DFT results

hydroxylated β-Ga2O3(010) surface with 5.8 terminal and 5.8 bridging OH groups per nm², surface Ga atom (bonded to 5 O, and to O of the adsorbate; 1.7 Å below the adsorbate-free surface's top heavy atom) beside reacted HCOOH (split into CHO2 (on Ga) and H (on O)), coverage = 0.73/nm2
functional: r²SCAN ΔSCF on r²SCAN+rVV10 geometries
remark: its lab check passed, but had no case like this; its calibration, in a metal, may not carry over; other products may be lower
core-level Ga 2p3/2 binding energy (from the vacuum level of the adsorbate-free surface, calibrated to one measured line): 1122.47 eV